PBEsol gives layered hexagonal (held flat) GaN with compensating vacancies on 4.17% of the cation sites and compensating vacancies on 4.17% of the N sites (stress-free, Ga46N46 cell) (remark: the same calculation in HSE06 missed its lab check) a calculated VBM–CBM gap (counting any defect levels) of 0.45 eV. scalar-relativistic r²SCAN gives an isolated pair of neutral O and Sn atoms (lowest electronic state found, classical scattering by the repulsive part of the potential, Sn striking O at rest, by laboratory energy) (remark: not checked against measurements) a nuclear stopping cross section at 842 eV of 541 eV Å², a nuclear stopping cross section at 2526 eV of 951 eV Å², a nuclear stopping cross section at 8420 eV of 1570 eV Å² and a nuclear stopping cross section at 25260 eV of 2140 eV Å². binary-encounter-Bethe (BEB) theory on Hartree-Fock orbitals with an ωB97M-V threshold gives gaseous RhH(PF3) (name: hydrido(trifluorophosphine)rhodium) (remark: not checked against measurements; Hartree-Fock's electronic state may differ from DFT's) a total electron-impact ionization cross section Q_ion(70 eV) of 11.1 Å², a total electron-impact ionization cross section Q_ion(100 eV) of 11.4 Å², a total electron-impact ionization cross section Q_ion(200 eV) of 9.91 Å², a total electron-impact ionization cross section Q_ion(500 eV) of 6.30 Å² and a total electron-impact ionization cross section Q_ion(1000 eV) of 3.95 Å². r²SCAN gives an Ir atom occupying a Zr lattice site in monoclinic ZrO2 (charge -1, atom: O with 1 Ir at 2.02 Å and 2 Zr at 2.04 to 2.09 Å, 2.0 Å from the defect) a ground-state q_Bader(O) of -1.17 e and a Δq_Bader(O) relative to the pristine bulk of 0.13 e. r²SCAN ΔSCF on r²SCAN+rVV10 geometries gives a surface N atom (bonded to Si, and to W of the adsorbate; accepting an H bond from N; level with the adsorbate-free surface's top heavy atom) beside the adsorbed product of the step N-WF5* + NH3 → N-WF4(NH2)* + HF (earlier: WF6 binds at N-H and loses F as HF) on β-Si3N4(0001) surface with 6.0 NH2 and 6.0 NH groups per nm² (adsorbed at an areal density of 0.67/nm²) (remark: its lab check passed, but had no case like this; the product may have lower forms) a N 1s core-level binding energy (CLBE, from the surface's pre-adsorption vacuum level, aligned to one measured peak) of 400.56 eV, a XPS chemical shift of N 1s from the substrate component of 0.14 eV, an initial-state contribution to the N 1s core-level shift relative to the substrate peak of 0.38 eV and a final-state contribution to the N 1s core-level shift relative to the substrate peak of -0.24 eV. r²SCAN predicts that In at the coincidence-lattice interface between Cu(111) and Si-terminated 3C-SiC(111) (substituting on the most compressed Cu site, one solute atom per 0.72 nm², matched at 13:9 surface cells, rotated by 13.9°, SiC strained by -1.4% and -1.4%) (remark: not checked against measurements; an idealized interface, with no sites tried inside the SiC) has a segregation energy relative to a substitutional site in bulk Cu (negative = favorable segregation) of 0.02 eV. PBEsol predicts that diffusion of the interstitial C along the coincidence interface of tetragonal WSi2(110) with Ti-terminated TiN(111) (commensurate 4:9 interface supercell, rotated 0.2°, TiN strained 1.2%/0.4%) (remark: the same calculation in r2SCAN missed its lab check; an idealized interface) has an activation energy for migration along [-111] of 1.95 eV, a migration barrier in the plane, perpendicular to [-111] of 1.95 eV, a minimum migration barrier over directions, relative to the bulk value of 1.03 eV and a migration barrier in the easiest direction minus the bulk's, plus the segregation energy of -2.56 eV. PBE0-D3(BJ) gives gaseous TiF4(OMe2) a μ of 4.84 D, an E(HOMO) of -9.10 eV, a calculated ε_LUMO − ε_HOMO of 6.73 eV, a ZPE of 241.8 kJ mol⁻¹, a standard molar entropy at 298 K of 427 J/(mol K) and a harmonic vibrational frequency of the most intense IR band of 768 1/cm.